According to DFT-r2SCAN, an O atom (bonded to 1 In, 1 Ga and 2 Zn; 3.42 Å from the defect) at interstitial H (charge +1; as a hydroxyl; nearest metals Zn at 2.3 Å, Ga at 2.4 Å, Ga at 2.7 Å, Zn at 2.8 Å and Zn at 3.2 Å) in amorphous In-Ga-Zn-O (In:Ga:Zn = 1:1:4) (remark: such values missed their lab check; a learned potential made the glass; includes a lasting rearrangement of the glass) has a ¹⁷O C_Q of -2.07 MHz and a η (EFG) of 0.85. According to DFT-PBEsol, the H_As defect in zinc-blende GaAs in F4̄3m, No. 216 (q = -2, H displaced from the lattice site on relaxation, similar to a vacancy–interstitial complex) (remark: from a small supercell, whose images affect the defect strongly; rough, as an atom is too loosely held to be harmonic; rough, as it relaxed to another structure than r2SCAN's; that move may be an artifact of one k-point; rough, as its distortion may be an artifact of one k-point) has a H–Ga stretching force constant for the nearest Ga among the neighbors of H and of its initial site of 8.8 eV/Å², a H–Ga stretching force constant for the 2nd nearest Ga atom among the neighbors of H and of its initial site of -0.2 eV/Å², a longitudinal spring constant between hydrogen and its 3rd nearest gallium atom among the neighbors of its relaxed and initial positions of 0.2 eV/Å², a H–Ga stretching force constant for the 4th nearest Ga among the neighbors of H and of its initial site of -0.1 eV/Å² and a H–As stretching force constant for the nearest As among the neighbors of H and of its initial site of 0.6 eV/Å². At the r2SCAN+rVV10 level, a C atom (in CH3AlCl; bonded to 3 H and Al) of reacted AlMe2Cl (split into CH3AlCl (on Rh) and CH3 (on Rh)) on clean Rh(111) (surface concentration Γ = 1.01 nm⁻²) (remark: other products may be lower) shows a d_C-H of 1.09 Å, a d_C-Al of 1.95 Å and a height relative to the topmost heavy atom of the surface before adsorption of 3.8 Å. According to PBEsol ΔSCF on r2SCAN+rVV10 geometries, bare amorphous Al2O3 (remark: one small patch, and a learned potential made the glass) has a bulk-like O 1s binding energy at about 4 Å depth (vacuum-level reference, calibrated using one measured line) of 536.89 eV. According to ωB97M-V//ωB97X-D3(BJ), the gas-phase dissociative ionization e⁻ + Ta(NtBu)F → Ta(NtBu) + F⁺ + 2 e⁻ (remark: not checked against measurements; spin-contaminated) has a 0 K thermochemical limit for the reaction of 23.57 eV. According to r2SCAN-D4//PBE0-D3(BJ), the gas-phase reaction CuI → Cu + I (remark: not checked against measurements) has an enthalpy of reaction at 298 K of 276.1 kJ/mol. At the r2SCAN+rVV10 level, HCOOH/α-quartz SiO₂(0001) (bare, Si–O–Si-terminated) (molecularly adsorbed at 0.70 per nm²) shows an energy cost of deforming the surface to its adsorbed geometry of 0.02 eV, an E_def(adsorbate) of 0.00 eV, an E_int between the deformed adsorbate and surface of -0.38 eV, a nonlocal vdW term of the adsorption energy of -0.14 eV, a change in zero-point energy upon adsorption of 0.02 eV and a maximum adsorbate vibrational wavenumber (harmonic approximation) of 3654 cm⁻¹. According to r2SCAN+rVV10, wurtzite GaN with Gd on 16.7% of the cation sites ((0001) film at +2% biaxial strain, one quasi-random Ga40Gd8N48 cell) (remark: not checked against measurements) has a static dielectric constant in the c-plane, strain-clamped of 11.43 and a static dielectric tensor component ε_33 at fixed strain of 13.35.